Computed values

In3Al4P4As3 (R3m); HSE06 hybrid DFT; calculated band gap 1.40 eV